First-principles data

| crystal | symmetry | system | method | remark | result |
|---|---|---|---|---|---|
| AlAs | - | C_{As}–Te_{As}, charge 0, Cs symmetry, local vibrational mode: the 10th highest of 13 found about its light atoms, mostly of atoms other than the defect's C, in a phonon gap | DFT (r2SCAN) | further local modes may be missing | squared amplitude of the normalised mass-weighted eigenvector on one Al atom at a distance of 2.00 Å from the defect C 0.22; KE(Al)/KE(mode) for Al at 2.03 Å from defect C (maximum over 3 such atoms) 0.14; proportion of the vibrational mode's kinetic energy carried by an Al neighbour 2.03 Å away from the C of the defect (2nd greatest share of 3 such neighbours) 0.13; kinetic energy distribution (KED) fraction for the 3rd most contributing of 3 Al atoms located 2.03 Å from the defect C 0.11; fraction of the mode's kinetic energy on a nearby Al atom 0.08; mode kinetic energy fraction on the defect C 0.04 |
| rutile O2Sn | P42/mnm | Zn_{Sn}–V_{O}, spin-1/2 center with charge +1, near-Cs symmetry | hybrid DFT (HSE06) | - | spin population summed over all O atoms 1.02 electrons; spin population summed over all Sn atoms -0.01 electrons; spin population summed over all Zn atoms 0.00 electrons |
| 4H-CSi | - | point defect Sc_{Si}, 4H polytype, charge 0, spin 1/2, on the quasi-cubic site of Si, about Cs symmetry, nucleus: Sc with 4 C at 2.10 to 2.16 Å, part of the defect, 2.16 Å from the atom with the most spin | PBEsol on HSE06 geometries | - | Voronoi spin population of the atom 0.098 electrons |
| Si2Ti | Cmcm | point defect S_{i}, a further low-energy site, S surrounded by 3 Si and 2 Ti, offset 1.36 Å from the closest undisplaced Si position | DFT (r2SCAN) | - | Bader charge on S -1.81 e; Bader atomic volume of sulfur 16.8 Å³ |
| amorphous oxide with a metal composition of In:Ga:Zn = 2:3:1 | - | O atom (bonded to 1 In and 2 Ga; to 2 Ga without the defect; 2.55 Å from the defect) at interstitial H (charge -1; as H on metal; nearest metals Ga at 1.7 Å, Zn at 1.7 Å, Ga at 2.5 Å, In at 3.5 Å and In at 3.6 Å) | HSE06 on r2SCAN geometries | such values missed their lab check; a learned potential made the glass; usually not the lowest form at this charge; includes a lasting rearrangement of the glass | C_Q(¹⁷O) 6.50 MHz |
| the reaction (CH3)2NNH2* → CH3N(CH2)NH2* + H* on Ru(0001) precovered with 2.9 CH2CHCH2 per nm² | - | 1.02 nm² cell | harmonic transition-state theory on r2SCAN+rVV10//rev-vdW-DF2 | the same calculation in rev-vdW-DF2 missed its lab check on clean surfaces' barriers; any barrier to entering the layer is left out; may be too fast, as any rise to the separated fragments isn't counted | log10 of the reactive sticking probability at 300 °C, assuming no blocking by the layer 0.0 |
| HfZrO4 | Pc | N on O's site next to Y on Hf's site, polar orthorhombic phase, Hf and Zr in alternate (001) planes, charge +3, spin 1/2, on the O site with 2 Hf and 1 Zr at a mean 2.11 Å, about C1 symmetry, nucleus: Y with 7 O at 2.09 to 2.77 Å and 1 N at 2.34 Å, part of the defect, 2.34 Å from the atom with the most spin | hybrid DFT (HSE06) | the isotropic part lacks core polarization | smallest-magnitude principal value of the ⁸⁹Y hyperfine tensor -0.40 MHz; ⁸⁹Y principal hyperfine coupling constant (intermediate in magnitude) -0.52 MHz; largest-magnitude principal value of the ⁸⁹Y hyperfine tensor -9.99 MHz |
| bixbyite In2O3 | Ia-3 | Cd on In's site, on the In site with 6 O neighbours at a mean 2.19 Å, net spin 1 μB at charge 0 and 0 μB at charge -1 | DD-r2SCAN | such values missed their lab check | vertical photoluminescence energy for electron capture at charge 0 1.59 eV; vertical absorption energy for exciting an electron from the defect at charge -1 to the conduction band 2.86 eV |
| rearranged amorphous Si3N4 with F and NH | - | one impact of a neutral 50 eV Ar atom, normal incidence, aimed at a point 0.1 Å from the middle of the widest gap between the top atoms, trajectory passing 0.24 Å from H 1.7 Å below the top and 0.37 Å from N 2.5 Å below the top, slab at 0 K, at peak force on the projectile | PBEsol on r2SCAN geometries | not checked against measurements; one trajectory, not a mean; a learned potential made the glass | PE vs. resting slab + distant projectile 11.70 eV |
| the gas-phase reaction MoCl4(NCMe)2 → MoCl3(NCMe)2 + Cl | - | NCMe: acetonitrile | a collision-limit estimate on r2SCAN-D4//PBE0-D3(BJ) | not checked against measurements; a ground state's spin is unsure | log10(k∞,max/s⁻¹) at 200 °C -15.5; log10(k∞,max/s⁻¹) at 300 °C -9.7; log10(k∞,max/s⁻¹) at 400 °C -5.7 |
| CH adsorbed on Al-terminated γ-TiAl(110) precovered with 15.3 Al per nm² | - | 1.37 nm² cell | RPBE//rev-vdW-DF2 | the same calculation in rev-vdW-DF2 missed its lab check on clean surfaces | formation energy relative to CH4(g) and H2(g) 1.53 eV; adsorption energy difference from the bare surface (positive if weaker) 0.40 eV |
| amorphous indium-zinc oxide (5:1 In:Zn) | - | In atom (with a share of the trapped electrons; neighbours O at 2.06, 2.08, 2.19 and 2.52 Å; nearest metal In at 2.77 Å; 2.0 Å from the defect) at an O vacancy holding one H (charge -1; as H on metal; the missing O was bonded to 4 In; nearest metals In at 1.9 Å, In at 2.0 Å, In at 2.3 Å, In at 2.9 Å and Zn at 3.7 Å) | r2SCAN ΔSCF | not checked against measurements; a learned potential made the glass; it may ionize in a larger cell; metals trap two of the electrons, and in HSE06 such forms are almost never as stable as charge +1; without the cell's charged background, about 0.2 eV higher per unit of positive charge | In 3d XPS binding energy shift vs. the mean over In atoms in the defect-free film -0.69 eV |
| the reaction CH3CH2OH* → CH2CH2OH* + H* on Rh(111) precovered with 1.3 hfac per nm² | - | 1.57 nm² cell, hfac: hexafluoroacetylacetonate | harmonic transition-state theory on RPBE//rev-vdW-DF2 | - | log₁₀ of the forward rate constant kf (s⁻¹) at 200 °C 4.2; log₁₀ of the forward rate constant kf (s⁻¹) at 300 °C 5.6; log₁₀ of the forward rate constant kf (s⁻¹) at 400 °C 6.6; lg(k_rev/s⁻¹) at 300 °C, site-normalised, unit coverages 7.8 |
| amorphous In-Ga oxide (In:Ga = 3:1) | - | O atom (bonded to 2 In and 1 Ga; 3.26 Å from the defect) (the lower in coupling of 2 such) at two interstitial H from a split H2 (charge 0; as one H on metal and a hydroxyl; the metals nearest to either H are In at 1.9 Å, In at 2.4 Å, Ga at 2.4 Å, In at 2.5 Å and In at 2.9 Å) | LAK on r2SCAN geometries | such values missed their lab check; a learned potential made the glass | C_Q(¹⁷O) 3.68 MHz |
| amorphous indium-zinc oxide (1:2 In:Zn) | - | In atom (bonded to 5 O; 3.61 Å from the defect) at an O vacancy (charge +2; the missing O was bonded to 2 In and 2 Zn; nearest metals Zn at 2.2 Å, In at 2.5 Å, In at 2.6 Å, Zn at 2.7 Å and Zn at 3.1 Å) | LAK on r2SCAN geometries | such values missed their lab check, which had only other elements; a learned potential made the glass | indium-115 quadrupolar coupling C_Q -76 MHz |
| gadolinium-doped HfO2 in the polar Pca2_1 phase, Gd on 12.5% of cation sites with compensating V_O on 3.12% of O sites | - | (001) epitaxial film, biaxial strain of -2%, alloy modelled by one Hf28Gd4O62 SQS, spatially uniform switching by oxygen transit through the metal planes, via Pbcm | HSE06 on r2SCAN+rVV10 geometries | not checked against measurements | polarization switching barrier 204.5 meV per formula unit |
| otherwise bare GaAs (110) face strained −1.5% parallel to the surface | - | reaction H* + H* → H2(g) (recombinative desorption) at two bonded surface atoms (Ga-H and As-H), surface cell area 1.31 nm² | ωB97M-V//r2SCAN+rVV10 | r2SCAN+rVV10 missed its lab check on barriers; a higher saddle may lie on the way | forward activation energy 1.62 eV; activation energy of the reverse reaction starting from the adsorbed products 1.52 eV |
| amorphous indium-zinc oxide (1:3 In:Zn) | - | O atom (bonded to 4 Zn at 1.93 to 2.07 Å) (the higher in coupling of 2 such), defect-free quenched configuration #5 | LAK on r2SCAN geometries | such values missed their lab check; a learned potential made the glass | C_Q(¹⁷O) 1.89 MHz |
| polar orthorhombic (Pca21) HfO2 with Sr on 6.25% of the cation sites and Mo on 6.25% of the cation sites | - | fully relaxed Hf28Sr2Mo2O64 supercell, one special quasi-random structure | hybrid DFT (HSE06) | not checked against measurements | lattice parameter a 5.304 Å; cell length b 5.069 Å; cell parameter c 5.098 Å |
| Aurivillius-phase Bi2O9SrTa2 | Cmc21 | point defect C_{Ta} | DFT (r2SCAN) | - | Q_Bader(C), q = +3 2.30 e; Q_Bader(C), q = -1 2.33 e |
| wurtzite AlN | P63mc | C on N's site next to interstitial H, charge +1, Cs symmetry | DFT (r2SCAN) | - | C-H bond distance at the defect site 1.101 Å; total spin moment m_spin 1 Bohr magnetons |
| gaseous Ni(N(CH3)2)Cl | - | - | ωB97M-V//ωB97X-D3(BJ) | the singlet is spin-contaminated, so the true gap may be twice this | ES − ET 38.3 kJ/mol |
| Sb2Te3 | - | Te primary knock-on atom (PKA), tetradymite structure, 3-fold coordinated by Sb, 140-atom supercell at 0 K, r2SCAN+rVV10 lattice constants, recoil ~3° from [10-10] and 64° from a bond direction, impact parameter 1.8 Å with the Sb atom 4.9 Å ahead, single trajectory at 8.29 eV recoil energy | DFT (r2SCAN) | not checked against measurements | total formation energy of the relaxed residual defects 3.40 eV |
| aqueous cleavage of the Si-H bond of Si(OH)-H on an edge of a ten-atom cage cut from silicon and capped with H, as on a (100) face (a cluster model of silicon) by HF with H3O⁺ | - | 3 extra explicit H2O, [preassociated etchant] = 1 M, associative alternative to the lowest-energy path found | ωB97M-V/SMD//B3LYP-D4 | this method missed its lab check | largest free energy barrier at 25 °C measured from the reactants or any preceding minimum 76.3 kJ/mol |